Calculated properties

Task: estimate the r²SCAN+rVV10 result for an N atom (in C6H17N3Sn; bonded to 2 C and Sn; accepting an H bond from O; one of 3 alike) of the adsorbed product of the step O-Sn(NMe2)3* + H → O-Sn(NMe2)2(NMeCH2)* + H2 (earlier: Sn(NMe2)4 binds at O-H and loses NMe2 as HNMe2) on α-cristobalite SiO2(101) with 4.9 Q³ silanols/nm² (coverage = 0.61/nm2) (remark: the product may have lower forms).
Answer: shortest bond length N-C 1.46 Å, longest bond length N-C 1.47 Å, bond length N-Sn 2.04 Å, hydrogen-bond length from H to its acceptor (accepted from O) 1.94 Å and height above the adsorbate-free surface's top heavy atom 1.7 Å

Q: What does HSE06-D3(BJ)//r²SCAN+rVV10 give for the reaction In(NMe2)* + F* + HNMe2(g) → In(NMe2)2* + HF(g) at a top In atom (originally bonded to 6 F) on InF3(01-12) surface (surface area of 1.17 nm² per cell) (remark: not checked against measurements)?
A: The reaction energy of the ligand's uptake is 0.79 eV.

Task: estimate the ωB97M-V/SMD//B3LYP-D4 result for the reaction in which H2O2 in water oxidizes the germanium–silicon bond of the SiGe model cluster Ge(OH)3-SiH3 (3 more waters included explicitly, 1 mol dm⁻³ etchant, oxidation proceeds stepwise) (remark: this method missed its lab check).
Answer: Gibbs energy of the reactant complex relative to the separated reactants (25 °C) 18.8 kJ/mol, Gibbs energy of the first transition state relative to the separated reactants (Si-O forms and 2 H transfers, 25 °C) 74.3 kJ/mol, Gibbs energy of the first intermediate relative to the separated reactants (with the bond whole, 25 °C) 73.1 kJ/mol, Gibbs energy of the second transition state relative to the separated reactants (Ge-Si breaks and H transfer, 25 °C) 78.0 kJ/mol, Gibbs energy of the second intermediate relative to the separated reactants (with the bond broken and nothing in its place, 25 °C) -14.1 kJ/mol and Gibbs energy of the third transition state relative to the separated reactants (Si-O forms and H transfer, 25 °C) 37.9 kJ/mol

Task: estimate the DFT-HSE06 result for a substitutional Ge impurity at the Si site (GeSi) in β-trisilicon tetranitride (μ_tot(q = -1) = 1 μB, μ_tot(q = -2) = 0 μB) (remark: one charge is never the lowest (negative U); it has rearranged away from the named sites; one vibration describes it poorly; such barriers missed their lab check, and real ones can be far lower).
Answer: classical capture barrier from the configuration-coordinate curves (electron capture at charge -1) 0.65 eV and Marcus capture barrier (electron capture at charge -1) 0.01 eV

Task: estimate the PBEsol on HSE06 geometries result for the vacancy–vacancy complex (VAl–VN) in wurtzite aluminium nitride (P63mc, No. 186) (charge -1, spin 1/2, about Cs symmetry, nucleus: Al with 3 N at 1.84 to 1.85 Å, with the most spin, mean of 2 alike).
Answer: quadrupole coupling eQVzz/h of ²⁷Al 19.4 MHz and net spin on the atom (in its Voronoi cell) 0.240 electrons

Task: estimate the CCSD(T)//ωB97X-D3(BJ) result for the gas-phase reaction e + CrO2Cl(NH2) → CrO2(NH2) + Cl⁺ + 2e (remark: not checked against measurements; some of this molecule's thresholds have a large triples correction; spin-contaminated).
Answer: thermochemical threshold energy at 0 K 16.30 eV

Task: estimate the DFT-HSE06 result for a substitutional Ba impurity at the Hf site (BaHf) in monoclinic hafnium(IV) oxide (P21/c, No. 14) (μ_tot(q = 0) = 0 μB, μ_tot(q = -1) = 1 μB) (remark: one charge is never the lowest (negative U); the host also self-traps holes; such barriers missed their lab check, and real ones can be far lower).
Answer: classical capture barrier from the configuration-coordinate curves (hole capture at charge -1) 0.12 eV

Task: estimate the DFT-PBEsol result for (Lu,Ta)-codoped Hf0.5Zr0.5O2 in the non-polar Pbcn phase, with Lu on 3.12% and Ta on 3.12% of cation sites (cell and ions relaxed to zero stress, single Hf15Zr15LuTaO64 SQS cell) (remark: not checked against measurements).
Answer: energy relative to the polar Pca21 phase 79.4 meV per formula unit

Q: What does DFT-PBEsol give for Sn_Al at the (101)[010] symmetric tilt grain boundary in θ-CuAl2 (area per solute atom of 0.92 nm²) (remark: not checked against measurements; a lower structure of the clean boundary exists)?
A: The Rice-Wang change in the work of separation per solute atom (negative if embrittling) (solute at its most stable site on either fracture surface) is -0.62 eV.

Task: estimate the ωB97X-D3(BJ) result for gaseous WO2F (name: fluorodioxotungsten).
Answer: Hirshfeld charge on the W atom 0.88 e, Hirshfeld charge on each O atom -0.33 e, Hirshfeld charge on the F atom -0.21 e, Hirshfeld spin population on the W atom 0.99, Hirshfeld spin population on each O atom 0.00 and Hirshfeld spin population on the F atom 0.01

Q: What does r²SCAN + spin-orbit coupling + Boltzmann transport with a constant mean free path give for ScAuAl (P-62c) (r2SCAN structure) (remark: the same calculation in r2SCAN missed its lab check; so anisotropic that a polycrystal's value can lie far from the mean)?
A: The apparent carrier density from the size of the mean Hall coefficient at 295 K is 0.503 ×10²² cm⁻³ and the Hall mobility at 295 K per nm of mean free path is 3.98 cm²/(V s).

Task: estimate the DD-r²SCAN result for the As–C complex (As(Si)–C(i)) in diamond cubic elemental silicon (Fd-3m, No. 227) (total magnetic moment 0 μB for q = +1 and 1 μB for q = 0, metastable configuration at q = 0).
Answer: mass-weighted displacement ΔQ between the charge states (+1/0) 1.50 amu^½ Å and largest displacement of an atom between the charge states (+1/0) 0.25 Å